First-principles data

compound, space group, system, functional, remark, result
"amorphous germanium-antimony-tellurium (36 at.% Ge, 32 at.% Sb and 32 at.% Te)", -, -, r2SCAN with HSE06's shift, "a learned potential made the glass; this method failed a lab check: Tauc gap, between like materials", theoretical Tauc optical gap 0.272 eV
Ir1 Ni2 Zn1, Cmmm, -, r²SCAN, -, electric field gradient Vzz at Ir 1.63 ×10²¹ V/m²; EFG asymmetry (Ir) 0.67
Na1 P15, P-1, -, HSE06 + SOC, -, "undoped Seebeck coefficient along the best-conducting direction at 900 K -706 uV/K; S (undoped, second-best conducting axis, 900 K) -204 uV/K; intrinsic thermopower along the third most conductive direction at 900 K -440 uV/K"
Al2 Sn2 Sr3, Immm, "neutral Sn-site vacancy, Sn-rich growth conditions", r²SCAN, "ends as Al on Sn's site, 4.7 Å from a vacancy of Al", energy of formation 2.53 eV
La1 Mg2 N4 Nb1, Pmn21, "substitutional W impurity at the Nb site, at the allowed chemical potentials that minimize its formation energy", r2SCAN with HSE06 band edges, further charges may be stable, formation energy in the +1 charge state with the Fermi level at the valence band maximum -2.20 eV; formation energy in the -1 charge state with the Fermi level at the valence band maximum 4.94 eV
Au1 Ba2 Ga7, P4mm, recoil-free γ-ray resonance absorption by gold-197, r²SCAN, -, electric quadrupole splitting at the gold nucleus -0.79 mm/s; electric field gradient Vzz at Au -7.46 ×10²¹ V/m²; EFG asymmetry (Au) 0.00
Cs2 Cu2 Ir1 O6, R-3m, recoil-free γ-ray resonance absorption by iridium-193, r²SCAN, -, electric quadrupole splitting at the iridium nucleus -2.72 mm/s; electric field gradient Vzz at Ir -17.6 ×10²¹ V/m²; EFG asymmetry (Ir) 0.00
C1 Co1 Ga1 La2, P4/mmm, -, r2SCAN + SOC, -, magnetocrystalline anisotropy K 0.59 MJ/m³; magnetocrystalline anisotropy energy 0.40 meV per magnetic atom
Bi4In2S9, P-3c1, -, HSE06 + SOC, -, intrinsic Seebeck coefficient along the c axis at 600 K 472 uV/K; intrinsic Seebeck coefficient along the c axis at 900 K 373 uV/K
Cu2 Rb2 S4 Ti1, P42/mcm, geometry: r2SCAN, G0W0@HSE06, -, theoretical direct gap Eg^dir 3.47 eV
Au1 S2 Y1, P63/mmc, -, r2SCAN+rVV10, -, electric field gradient Vzz at Au -48.5 ×10²¹ V/m²; EFG asymmetry (Au) 0.00; magnitude of CQ(Au) 641 MHz; highest pure quadrupole resonance frequency of gold 321 MHz
Ir7 Sr3 Zn2, R-3m, -, r²SCAN, -, Ranganathan–Ostoja-Starzewski anisotropy index 0.41
"GaSb (100) on a cubic CuI (100) substrate, fit 2", -, -, r2SCAN+rVV10, not checked against measurements, valence band step from CuI to GaSb -0.14 eV
Ca1 O2 Zn1, Pna21, "antisite Ca on the Zn sublattice, at the allowed chemical potentials that minimize its formation energy", r2SCAN with HSE06 band edges, -, formation energy in the 0 charge state with the Fermi level at the valence band maximum 0.60 eV
sodalite-type Ca4Al6O12S, I-43m, evaluated at temperature T = 300 K, r²SCAN, -, four-phonon scattering as a percentage of all scattering of heat-carrying phonons 16; percentage of κ_lat carried by phonon coherences 11
alpha-GeTe, -, -, AM05, -, elastic stiffness constant C33 48.4 GPa; elastic stiffness constant C44 37.5 GPa; elastic stiffness constant C66 42.5 GPa
β-RbNdMo2O8, -, "antisite Mo on the Nd sublattice, at the allowed chemical potentials that minimize its formation energy", r2SCAN with HSE06 band edges, -, E_form (EF at midgap) 0.78 eV
WMnIr6, P4/mmm, -, r2SCAN + SOC, -, tungsten orbital moment m_orb for S ∥ c 0.003 μ_B
Cl1 Ir1 La2, R-3m, recoil-free γ-ray resonance absorption by iridium-193, r2SCAN+rVV10, -, electric quadrupole splitting at the iridium nucleus -2.59 mm/s; electric field gradient Vzz at Ir -16.8 ×10²¹ V/m²; EFG asymmetry (Ir) 0.00
MnV4O12, C2, at 300 K, r2SCAN+U, -, phonon thermal conductivity in the a direction inside one 100 nm grain 1.2 W/m-K; κL ∥ c (within one 100 nm grain) 1.7 W/m-K
Al1 Co5 Sc6, Immm, -, r2SCAN + SOC, -, magnetocrystalline anisotropy K 0.016 MJ/m³; magnetocrystalline anisotropy energy 0.0040 meV per magnetic atom
Sr2SnS4 (100) on a PbSe (110) substrate, -, -, r2SCAN+rVV10 with HSE06 band edges, this method missed its lab check, conduction band step from PbSe to Sr2SnS4 1.54 eV
Cu1 Nb13 O33, C2/m, -, HSE06 + SOC, -, intrinsic conductivity per unit relaxation time (σ/τ) along the best-conducting principal axis at T = 900 K 7.7e-05 ×10¹⁸ per Ω m s; undoped σ/τ along the second-best conducting axis at 900 K 1.6e-05 ×10¹⁸ per Ω m s
a-Al3NO3, -, Ag in an interstitial position, HSE, this method missed its lab check in oxides; a learned potential made the glass; only 2 of 6 sites gave a value, σ[ε_vert(+1→0) − E_VBM] over sites 0.29 eV
BaSrZrSnO6, F-43m, electrons, HSE06 + SOC, -, thermopower S with 1e+18 carriers/cm³ at 300 K -412 uV/K; thermopower S with 1e+19 carriers/cm³ at 300 K -234 uV/K; thermopower S with 1e+20 carriers/cm³ at 300 K -121 uV/K
Sc2AuAl3, Pmm2, 197Au Mössbauer spectrum, r²SCAN, -, electric quadrupole splitting at the gold nucleus 3.61 mm/s; electric field gradient Vzz at Au 33.8 ×10²¹ V/m²; EFG asymmetry (Au) 0.21
Cl5 Cs6, C2/m, -, r2SCAN+rVV10, -, formation energy per atom -2.08 eV atom⁻¹
CuIn0.25B0.75Se2, I-42d, statistically disordered mixed crystal, HSE, -, theoretical band gap bowing parameter 2.40 eV
La4 O12 Zr3, P1, "La-site vacancy, Wyckoff site 1a, x = 0.1, y = 0.27, z = 0.57", HSE, further charges may be stable, (+3/+2) defect level above the top of the valence band 0.98 eV
MgPtAu2, P4/mmm, -, r²SCAN, -, electric field gradient Vzz at Pt -10.3 ×10²¹ V/m²; EFG asymmetry (Pt) 0.00
Cr1 Fe2 Mn1 N1, P4/mmm, -, r2SCAN + SOC, -, magnetocrystalline anisotropy K -0.0044 MJ/m³; magnetocrystalline anisotropy energy -0.0004 meV per magnetic atom
Ba5Pt2O9, P321, interstitial O, r2SCAN with HSE06 band edges, further charges may be stable, (0/-2) defect level above the top of the valence band 1.40 eV; (0/-2) defect level below the bottom of the conduction band 2.28 eV